Simulation summary

## HfTaGa (space group Ima2)
DFT-r2SCAN results
average volume of hafnium atoms by Bader partitioning: 15.4 Å^3
average volume of tantalum atoms by Bader partitioning: 20.3 Å^3
average volume of gallium atoms by Bader partitioning: 18.2 Å^3

## Ca5TiN4F2 (space group Amm2)
DFT-r2SCAN results
electron DOS effective mass: 0.70 mₑ
N_c at 300 K: 1.5e+19 cm⁻³
E_CB2 − E_CB1: 1.26 eV
m_h: 4.6 mₑ
hole density-of-states effective mass: 10 mₑ
effective density of states in the valence band at 300 K: 8e+20 cm⁻³

## Pd12AgSn3 (space group P4/mmm)
DFT-r2SCAN results
DOS at the Fermi level: 0.69 per eV per atom

## ZrTiGa (space group P4/nmm)
DFT-r2SCAN results
local magnetic moment on Ti: 0.72 μ_B